Calculated properties

Within r2SCAN + Landauer transport, the Σ37 (743)[-111] symmetric tilt grain boundary in bcc W (remark: this method missed its lab check; may depend on the cell's size; may not be converged) is found to have an AR of 1.18 fΩ m², a mean electron reflectivity of 49.7 % and an area-normalised Landauer conductance, G/A of 0.4200 ×10¹⁵ S/m².